Compound & System & Method & Remark & ¹⁷O quadrupole coupling constant (C_Q) [MHz] \\
\hline
low-density a-InGaZnO4 model with ρ = 4.75 g·cm⁻³ & O atom (bonded to 1 In and 3 Ga; to 1 In and 2 Ga without the defect; 2.75 Å from the defect) at an O vacancy holding two H (charge 0; as two H on metals; the missing O was bonded to 2 In, 1 Ga and 1 Zn; nearest metals Zn at 2.0 Å, Ga at 2.4 Å, In at 2.5 Å, In at 2.5 Å and Ga at 3.3 Å) & LAK on r2SCAN geometries & such values missed their lab check; a learned potential made the glass & 2.94 \\